Simulation summary

MoIr3 [P63/mmc], +1.2% biaxial strain in the (11-20) plane
functional: DFT (r2SCAN)
strain perpendicular to the (11-20) plane: -0.732 %

In2Ni3Ge [P6/mmm], -1.6% biaxial strain in the (11-20) plane
functional: DFT-PBEsol
strain perpendicular to the (11-20) plane: 1.607 %

IrLiRb2Br6 [P-3m1], -1.2% biaxial strain in the (11-20) plane
functional: DFT (r2SCAN)
strain perpendicular to the (11-20) plane: 0.561 %

CdZn4Se4Te [R3m], +1.6% biaxial strain in the (11-20) plane
functional: DFT (r2SCAN)
strain perpendicular to the (11-20) plane: -1.170 %

ZnCuAs [P63mc], +2.4% biaxial strain in the (11-20) plane
functional: DFT (r2SCAN)
strain perpendicular to the (11-20) plane: -1.930 %

CuPdSr2 [R3m], -2% biaxial strain in the (11-20) plane
functional: DFT (r2SCAN)
strain perpendicular to the (11-20) plane: 1.271 %

ordered Ga0.75Al0.25P0.5As0.5 [R3m], +2% biaxial strain in the (11-20) plane
functional: DFT (r2SCAN)
strain perpendicular to the (11-20) plane: -0.954 %

Al6GaP4As3 [R3m], -1% biaxial strain in the (11-20) plane
functional: DFT-PBEsol
strain perpendicular to the (11-20) plane: 0.662 %

ordered In0.25Ga0.75P0.75Sb0.25 [P3m1], +1.6% biaxial strain in the (11-20) plane
functional: DFT (r2SCAN)
strain perpendicular to the (11-20) plane: -0.967 %

SnCdMgS3 [P3m1], -0.5% biaxial strain in the (11-20) plane
functional: hybrid DFT (HSE06)
strain perpendicular to the (11-20) plane: 0.446 %

ordered In0.5Al1.5NAs [P3m1], -0.5% biaxial strain in the (11-20) plane
functional: DFT-PBEsol
strain perpendicular to the (11-20) plane: 0.483 %

ordered HgSe0.5Te0.5 [R3m], +4.5% biaxial strain in the (11-20) plane
functional: DFT (r2SCAN)
strain perpendicular to the (11-20) plane: -3.893 %

ScSbNi2O6 [R3], -0.5% biaxial strain in the (11-20) plane
functional: hybrid DFT (HSE06)
remark: not the ground state
strain perpendicular to the (11-20) plane: 0.422 %

Mg3BN3 [P63/mmc], +1% biaxial strain in the (11-20) plane
functional: hybrid DFT (HSE06)
strain perpendicular to the (11-20) plane: -0.839 %

CuNiSb2 [P-3m1], -2% biaxial strain in the (11-20) plane
functional: DFT (r2SCAN)
strain perpendicular to the (11-20) plane: 1.797 %

B8 barium oxide, -1% biaxial strain in the (11-20) plane
functional: hybrid DFT (HSE06)
strain perpendicular to the (11-20) plane: 0.887 %